| crystal | symmetry | system | method | remark | result |
|---|---|---|---|---|---|
| 4H-SiC | - | H_i–Sc_Si pair, quasi-cubic (k) Si site, total magnetic moment 1 μB for q = -1 and 0 μB for q = -2, metastable configuration for q = -1 | HSE06 | one charge is never the lowest (negative U) | transition level above valence band (-1/-2) 1.32 eV; transition level below conduction band (-1/-2) 1.82 eV |
| alpha-cristobalite SiO2 (101) surface carrying 4.9 × 10¹⁴ single silanols/cm² | - | band of the rock of CH3 bonded to N (mixed with the antisymmetric deformation of CH3 bonded to N; Si-N stretch of N bonded to two C and Si; the highest in wavenumber of 4 such; one mode per cell) at the reacting site after the step O-H* + SiMe2(NMe2)2 → O-SiMe(NMe2)2* + CH4, 1.6 nm² supercell | r²SCAN+rVV10 | the product may have lower forms | share of the named motion in the band 48 % |
| inward diffusion of C at the Al-terminated γ-TiAl(110) surface | - | indices of the four-atom cell, 1.5 C atoms/nm², from its most stable site on the surface to that up to 2.15 Å deep | rev-vdW-DF2 | not checked against measurements | overall barrier (without zero-point energy) 1.26 eV; zero-point correction to the barrier -0.03 eV; rate prefactor (300 °C) 8.7e+12 s⁻¹ |
| zinc-blende-phase Al0.67Sc0.33N alloyed with As on 8.33% of the anion sublattice | - | 0 GPa, Al32Sc16N44As4 quasirandom supercell, single configuration | HSE06 on r²SCAN+rVV10 geometries | this method missed its lab check | computed band gap (counting any defect levels) 2.17 eV |
| amorphous HfO2 film surface carrying 6.7 fluorine atoms per nm² | - | ligand transfer F* + B(CH3)3 → CH3* + BF(CH3)2, which hands CH3 to a top Hf atom (originally bonded to 5 F and 1 O), surface unit cell of 1.19 nm² | HSE06-D3(BJ)//r²SCAN+rVV10 | r2SCAN+rVV10 missed its lab check on barriers; a lower path may exist; one patch of a glass that a learned potential made; the surface is metastable, as it has a lower form | activation barrier (from the adsorbed state) 1.07 eV; transition-state energy (relative to the separated reactants) 0.38 eV; reverse barrier (from the adsorbed products) 0.17 eV; overall barrier (largest rise from any state to a later one, desorption included) 1.34 eV |
| diffusion of the interstitial H along the Σ11 (113)[1-10] symmetric tilt grain boundary in fluorite CoSi2 | - | - | r2SCAN | not checked against measurements | segregation energy from the same defect in bulk CoSi2 (negative if bound) -0.51 eV |
| near-interface C_O plus H in an a-Al2O3/a-InGaZnO4 stack | - | in the amorphous InGaZnO4, 3.5 Å away from interface 2 | HSE06 | one site in one model; the passivant doesn't stay bonded at the defect | net spin moment (charge state +5) 0.00 μB |
| zinc blende Si0.5Ge0.5 | - | Vac_Si–Ga_Si pair, an ordered alloy, charge 0, spin 1/2, about C1 symmetry, nucleus: Ga with 4 Ge at 2.42 to 2.56 Å, part of the defect, 4.38 Å from the atom with the most spin | r²SCAN on HSE06 geometries | rough, as it's sensitive to the k-mesh; the isotropic part lacks core polarization; in a test radical the isotropic part was over 25% off the all-electron value | isotropic ⁶⁹Ga hyperfine coupling a -6.99 MHz; axial ⁶⁹Ga hyperfine coupling b (A∥ = a + 2b) 2.34 MHz |
| HI* → H* + I* on NiAl(110) (Al/Ni-terminated) with 7.5 I/nm² preadsorbed | - | 0.94 nm² surface supercell | harmonic transition-state theory on r²SCAN+rVV10//rev-vdW-DF2 | the same calculation in rev-vdW-DF2 missed its lab check on clean surfaces' barriers; the barrier may be too high, as the path starts above the reactants' lowest state; the layer rearranges into a higher form than its reference, and a lower one may exist | log10 of the forward rate constant in s⁻¹ (200 °C) 6.1; log10 of the forward rate constant in s⁻¹ (300 °C) 7.2; log10 of the forward rate constant in s⁻¹ (400 °C) 8.0; log10 of the reaction probability per collision from the gas (300 °C, if the layer doesn't block it) -4.9 |
| hydroxylated β-Ga2O3(010), with 5.8 terminal OH and 5.8 bridging OH per nm² | - | etch step *Ga + *OH + HF(g) + H2O(g) → *Ga-F + H2O(g) + H2O(g) (HF turning OH into H2O, with H2O as the proton's relay), 1.37 nm² cell | rev-vdW-DF2//r²SCAN+rVV10 | not checked against measurements; a barrierless path may exist; a higher saddle may lie on the way; the saddle covers only a later part of the step; the saddle covers only part of the step | reverse barrier (from the adsorbed products) 0.09 eV |
| alpha-Al2O3 | R-3c | La_Al–C_Al pair, charge +1, atom: C with 3 O at 1.29 to 1.30 Å and 1 La at 3.26 Å, part of the defect | r2SCAN | - | Bader charge of C (ground state) 2.32 e |
| adsorbed HCOOH on Ru(0001) bearing 2.9 preadsorbed trimethylenemethane (tmm) units per nm² | - | 1.02 nm² cell, tmm: trimethylenemethane | rev-vdW-DF2 | this method missed its lab check on clean surfaces | adsorption energy (negative if bound) -0.52 eV; change in adsorption energy from the clean surface (positive if weaker) 0.32 eV |
| α-Si3N4 | - | Ce_Si, at the 6c position, 4 × N at ⟨d⟩ = 1.74 Å, Δμ = 0 for every species exchanged, relative to its elemental phase | HSE06 | a hybrid suits this metal reservoir poorly; not checked against measurements | formation energy with Fermi level in mid gap 2.07 eV; most stable charge with Fermi level in mid gap -1 e; formation energy with Fermi level at valence band top (charge +2) 0.26 eV; formation energy with Fermi level at valence band top (charge 0) 2.23 eV; formation energy with Fermi level at valence band top (charge -1) 5.13 eV; formation energy with Fermi level at valence band top (charge -2) 10.58 eV |
| gas-phase conversion of Rh(CH2CHCH2)(CO)2 to Rh(PH2)(CO)2 via protonolysis by PH3 with release of CH3CHCH2 | - | - | PW6B95-D3(BJ)//ωB97X-D3(BJ) | the same calculation in ωB97M-V missed its lab check on activation energies | transition-state enthalpy at 298 K (relative to the separated reactants, singlet path, step 2 of 2) 91.1 kJ/mol |
| bare TiN(100) surface | - | reaction MeOH → OMe* + H* (dissociative adsorption), surface cell area 1.16 nm² | transition-state theory on r²SCAN+rVV10 | this method missed its lab check on barriers; its electronic state is in doubt | log10 of the rate constant of crossing the barrier in s⁻¹ (from the adsorbed state, 100 °C) 9.5; log10 of the rate constant of crossing the barrier in s⁻¹ (from the adsorbed state, 200 °C) 10.1; log10 of the rate constant of crossing the barrier in s⁻¹ (from the adsorbed state, 300 °C) 10.5; log10 of the rate constant of crossing the barrier in s⁻¹ (from the adsorbed state, 400 °C) 10.8 |
| amorphous In-Zn-O with In:Zn = 1:2 | - | O atom (of a hydroxyl; neighbours In at 2.22 Å (which has 6 O), In at 2.26 Å (6 O), Zn at 2.29 Å (5 O); H at 0.973 Å; 0.97 Å from the defect) at interstitial H (charge +1; as a hydroxyl; nearest metals Zn at 2.3 Å, Zn at 2.5 Å, In at 2.7 Å, In at 2.7 Å and In at 2.7 Å) | HSE06 on r²SCAN geometries | such values missed their lab check; a learned potential made the glass | quadrupole coupling C_Q of ¹⁷O -6.17 MHz; field-gradient asymmetry η 0.80 |
| amorphous Si2N2O with 1.7 NH2, 3.4 OH and 3.4 NH per nm² | - | etch step (*O)Si(OH)3 + H2O(g) → *OH + Si(OH)4(g) (H2O breaking the last Si-O back bond; once the site has reacted with 2 H2O), at the Si that starts bonded to O at 1.62, O at 1.63, O at 1.63 and O at 1.68 Å, whose 1.68 Å bond breaks, 1.18 nm² cell | r²SCAN+rVV10 | one patch of a glass that a learned potential made; one site of one small amorphous model; the surface is metastable, as it has a lower form | Hirshfeld charge of the reacting H atom (at the transition state) 0.15 e |
| an O vacancy with added NH near the interface of amorphous Al2O3 on β-Ga2O3(-201) | - | 1.1 Å into the amorphous Al2O3 from interface 1 | HSE06 | one site in one model; a metastable level; the glass itself may hold the carrier; the passivant doesn't stay bonded at the defect; includes a wider rearrangement of the stack; its depth differs with its charge; this method missed its lab check | transition level above valence band of β-Ga2O3 (+6/+5) 0.75 eV |
| cubic Y2O3 | - | Si_Y–N_O pair, charge +4, C1 symmetry, local vibrational mode: the 4th highest of 6 | r2SCAN | its lab check passed, but had no case like this | isotope shift of the harmonic wavenumber (³⁰Si in place of ²⁸Si at the defect's Si) -4.1 cm-1; isotope shift of the harmonic wavenumber (¹⁵N in place of ¹⁴N at the defect's N) -1.9 cm-1; isotope shift of the harmonic wavenumber (¹⁸O in place of ¹⁶O at an O 1.65 Å from the defect's Si) -23.9 cm-1 |
| a-TeO2 | - | reaction Te-O + NH3 → Te-NH2 + H-O of one molecule with one Te-O bond, a single typical 2.03 Å bond between the attacked Te (bound to 4 O) and the leaving O (bound to 2 Te, bond angle 123°) | PBE0-D3(BJ) on r²SCAN+rVV10 geometries | not checked against measurements; a learned potential made the glass; other bonds change too | energy of the molecule beside the bond before it reacts (relative to the free gas and the empty glass) -0.30 eV |
| rutile (TiO2) | - | Au_Ti, spin magnetic moments of 1 and 0 μB in charge states -2 and -3, respectively, metastable in charge state -2 | HISS | depends on the cell's size; a lower state was found | mass-weighted displacement ΔQ between the charge states (-2/-3) 1.89 amu^½ Å; largest displacement of an atom between the charge states (-2/-3) 0.21 Å |
| amorphous 1:4:1 indium-gallium-zinc oxide | - | O atom (bonded to 3 Ga; 3.68 Å from the defect) at an O vacancy holding two H (charge 0; as two H on metals; the missing O was bonded to 1 In, 1 Ga and 2 Zn; nearest metals Zn at 1.9 Å, Zn at 2.0 Å, In at 2.2 Å, Ga at 2.3 Å and Ga at 3.6 Å) | HSE06 on r²SCAN geometries | such values missed their lab check; a learned potential made the glass; includes a lasting rearrangement of the glass | quadrupole coupling C_Q of ¹⁷O 3.66 MHz |
| W | Im-3m | interstitial chlorine atom at a ⟨100⟩-type edge dislocation, b = ⟨100⟩, line direction ⟨011⟩, slip plane (011), defect spacing of 8.9 Å along the line | RPBE on PBEsol geometries | the same calculation in r2SCAN missed its lab check | binding energy to the dislocation (positive if they attract) 7.53 eV |
| atomic I adsorbed on Si-terminated IrSi(011) (axes b < a < c) precovered with 7.6 Si per nm² | - | 1.57 nm² cell | RPBE//rev-vdW-DF2 | the same calculation in rev-vdW-DF2 missed its lab check on clean surfaces; the surface itself rearranges | adsorption energy (negative if bound) -2.09 eV; change in adsorption energy from the clean surface (positive if weaker) 0.05 eV |